{"compound": "TlIn2PaBr8", "space_group": "P2/m", "method": "r2SCAN+rVV10", "energy separation ΔE to the next valence band [eV]": 0.52}
{"compound": "LuAg5F8", "space_group": "I-4", "method": "r2SCAN", "energy separation ΔE to the next valence band [eV]": 0.34}
{"compound": "C26H36Al2Cl6N2", "space_group": "P-1", "method": "r2SCAN+rVV10", "energy separation ΔE to the next valence band [eV]": 0.06}
{"compound": "AcCuAsH", "space_group": "P3m1", "method": "r2SCAN", "energy separation ΔE to the next valence band [eV]": 0.00}
{"compound": "NaAsTeO5", "space_group": "P-1", "method": "r2SCAN", "energy separation ΔE to the next valence band [eV]": 0.11}
{"compound": "HgZnS2", "space_group": "R3m", "method": "r2SCAN", "energy separation ΔE to the next valence band [eV]": 0.00}
{"compound": "Tl4InBr7", "space_group": "C2/m", "method": "r2SCAN+rVV10", "energy separation ΔE to the next valence band [eV]": 0.28}
{"compound": "C8H7BrN4", "space_group": "Pca2_1", "method": "r2SCAN+rVV10", "energy separation ΔE to the next valence band [eV]": 0.00}
{"compound": "TcAlSi", "space_group": "P4/nmm", "method": "r2SCAN", "energy separation ΔE to the next valence band [eV]": 0.07}
{"compound": "RbYHgTe3", "space_group": "Cmcm", "method": "r2SCAN+rVV10", "energy separation ΔE to the next valence band [eV]": 0.10}
{"compound": "RbNa2SbF6", "space_group": "R3", "method": "r2SCAN", "energy separation ΔE to the next valence band [eV]": 1.92}
{"compound": "MgPdF6", "space_group": "R-3", "method": "r2SCAN", "energy separation ΔE to the next valence band [eV]": 0.11}
{"compound": "Al2GeSe", "space_group": "I-42d", "method": "r2SCAN", "energy separation ΔE to the next valence band [eV]": 0.00}
{"compound": "CaLaAgF6", "space_group": "P3", "method": "r2SCAN", "energy separation ΔE to the next valence band [eV]": 0.00}
{"compound": "Ag2CdSnSe3S", "space_group": "Cm", "method": "r2SCAN+rVV10", "energy separation ΔE to the next valence band [eV]": 0.00}
{"compound": "BiIrS", "space_group": "Pca2_1", "method": "r2SCAN", "energy separation ΔE to the next valence band [eV]": 0.00}
{"compound": "CsTl2ZnF5", "space_group": "I4/mcm", "method": "r2SCAN", "energy separation ΔE to the next valence band [eV]": 0.00}
{"compound": "Na2Nb4O11", "space_group": "R-3c", "method": "r2SCAN", "energy separation ΔE to the next valence band [eV]": 0.00}
{"compound": "Ba2HCl2F", "space_group": "P4/nmm", "method": "r2SCAN", "energy separation ΔE to the next valence band [eV]": 0.00}
{"compound": "C12H12BiCl3N2", "space_group": "P-1", "method": "r2SCAN+rVV10", "energy separation ΔE to the next valence band [eV]": 0.02}
{"compound": "Cs2SnSe3", "space_group": "C2/m", "method": "r2SCAN+rVV10", "energy separation ΔE to the next valence band [eV]": 0.00}
{"compound": "Cs3BAs2", "space_group": "C2/c", "method": "r2SCAN+rVV10", "energy separation ΔE to the next valence band [eV]": 0.00}
{"compound": "MgGa2GeO6", "space_group": "C2/c", "method": "r2SCAN", "energy separation ΔE to the next valence band [eV]": 0.06}
{"compound": "tetragonal scheelite bismuth orthovanadate", "method": "r2SCAN", "energy separation ΔE to the next valence band [eV]": 0.48}